Computed values

Within DFT-LDA, ThCr2Si2-type SrCo2Si2 (I4/mmm) is found to have a density of states within about 0.2 eV of the Fermi level of 0.483 states/eV per atom.
MoPtTe4 (P-6m2) was studied in rMS-RPBEl, where its density of states within about 0.2 eV of the Fermi level equals 0.449 states/eV per atom.